HSE06 gives a molecule of O₂ occupying an interstice in an amorphous oxide of In and Zn in the atomic ratio 1:1 (at the edge of a void, where it stays an S = 1 O₂ molecule at net charge 0, neither O attached to a metal atom) (remark: a learned potential made the glass; not checked against measurements, and a related check on crystals missed; one site in one model) an effective electron–electron correlation energy U of 0.48 eV.